## orthorhombic BrInO4Y2 (Cmcm, orthorhombic)
DFT (r2SCAN) results
effective mass of electrons: 0.43 mₑ

## monoclinic C14H8N4S2 (P21/c, monoclinic)
r2SCAN+rVV10 results
effective mass of electrons: 2.20 mₑ

## monoclinic MgGaAs (magnesium gallium arsenide) (C2, monoclinic)
DFT (r2SCAN) results
effective mass of electrons: 0.32 mₑ

## monoclinic Li2CeTmSe4 (lithium cerium thulium selenide) (P2/m, monoclinic)
DFT (r2SCAN) results
effective mass of electrons: 0.63 mₑ

## monoclinic AgCl6Sb (C2/m, monoclinic)
r2SCAN+rVV10 results
effective mass of electrons: 1.70 mₑ

## orthorhombic KCa2Br5 (potassium calcium bromide) (Immm, orthorhombic)
r2SCAN+rVV10 results
effective mass of electrons: 0.40 mₑ

## triclinic BrMoO4Pr (P-1, triclinic)
DFT (r2SCAN) results
effective mass of electrons: 1.40 mₑ

## monoclinic mercury(II) hydroxide nitrate (Hg(NO3)(OH)) (P21/c, monoclinic)
r2SCAN+rVV10 results
effective mass of electrons: 0.66 mₑ

## Tl3Er3PaS8 (R-3m)
r2SCAN+rVV10 results
effective mass of electrons: 2.00 mₑ

## Rb2Li2ZrSe4 (C2/m)
r2SCAN+rVV10 results
effective mass of electrons: 0.58 mₑ

## LiCaI3 (P21/m)
r2SCAN+rVV10 results
effective mass of electrons: 0.80 mₑ

## monoclinic BaZn2H6 (barium zinc hydride) (C2/m, monoclinic)
DFT (r2SCAN) results
effective mass of electrons: 0.41 mₑ

## tetragonal MgMn3Te4 (magnesium manganese telluride) (P-4m2, tetragonal)
r2SCAN+rVV10 results
effective mass of electrons: 1.90 mₑ

## trigonal BrF2N3Sr6 (P-3m1, trigonal)
DFT (r2SCAN) results
effective mass of electrons: 0.42 mₑ

## tetragonal Ba2Sr2Bi2O (barium strontium bismuth oxide) (I4/mmm, tetragonal)
r2SCAN+rVV10 results
effective mass of electrons: 0.21 mₑ

## monoclinic AsSb3Sr6 (P21/c, monoclinic)
r2SCAN+rVV10 results
effective mass of electrons: 0.23 mₑ